DFT results

- AgTaZr in P4/nmm, no. 129: EAM (force field) isotropic shear modulus μ (Hill approximation) 42.30 GPa, modulus of elasticity (Hill average) 114.4 GPa, C11 164.9 GPa, C12 119.8 GPa, C13 114.1 GPa, C33 144.9 GPa
- Ge₂SeO₃ in P2₁, no. 4: LAK (remark: doubtful: it includes the strain energy of another functional's geometry) energy relative to the composition-weighted average of GeO₂ and GeSe₂ in their P41212 forms 37.63 meV per atom
- monoclinic As₂Se₃ in P2₁/c, no. 14, antimony-on-selenium substitution (site 2 of 3), on 1 of 24 sublattice sites: rVV10 total spin magnetic moment of the cell 1 μB, maximum spin magnetic moment on a single atom 0.286 μB
- Ga₃U in Pm3̄m, no. 221, cadmium-on-gallium substitution, on 1 of 24 sublattice sites: HSE12s D(E) averaged from about 0.4 eV below to about 0.4 eV above EF 0.299 states/eV per atom, total spin magnetic moment of the cell 0.000 μB
- CoIr₃Ru₃ in R3m, no. 160: PET-OMat-S (machine-learned potential) lowest zone-centre optic mode frequency (negative when imaginary) 57.21 1/cm
- Zr2FeSi2 in P4/mbm, (100) surface, 6.1 Å film: optB88-vdW (remark: doubtful: it includes the strain energy of another functional's geometry) E_surf 2.21 J/m^2
- Al₇Sr₂Si in P4̄m2, no. 115: rMS-RPBEl D(E) averaged from about 0.4 eV below to about 0.4 eV above EF 0.278 states/eV per atom
- Ag7In in Fm-3m, Al substituting for In, 1 in 4: r2SCAN+rVV10 D(E) averaged from about 0.4 eV below to about 0.4 eV above EF 0.231 states/eV per atom
- BiYLa in P4/nmm, no. 129: vdW-DF3-opt1 D(E) averaged from about 0.4 eV below to about 0.4 eV above EF 1.119 states/eV per atom
- BaGe₇P₁₂ in R3̄, no. 148, tin-on-germanium substitution (6-fold site), on 1 of 14 sublattice sites: MACE-MPA-0 (machine-learned potential) ΔE_sub -0.24 eV
- ordered Sn₀.₂₅Si₀.₇₅ in P3m1, no. 156, neutral vacancy on the silicon sublattice (site 5 of 9), calculated in a cell of 48 atoms: BEEF-vdW D(E) averaged from about 0.4 eV below to about 0.4 eV above EF 0.131 states/eV per atom
- ZnAlAsS in R3m: LDA (remark: doubtful: it includes the strain energy of another functional's geometry) formation enthalpy -0.66 eV per atom
- CrAuTe₂ in R3̄m, no. 166: optPBE-vdW net magnetic moment μ 0.75 Bohr magnetons per atom
- IrRu(101̄0) surface in P3̄m1, no. 164, 7.0 Å thick: optB88-vdW D(E) averaged from about 0.2 eV below to about 0.2 eV above EF 1.216 states/eV per atom
- MgYNi2Si2 in P-3m1, (10-10) surface, 13.9 Å film: MACE-MPA-0 (machine-learned potential) E_surf 1.84 J/m^2
- Ag₂Ba₂AsSb(112̄0) surface in P6̄m2, no. 187, 7.0 Å thick: r2SCAN+D3(BJ)-ATM E_surf 0.89 J/m^2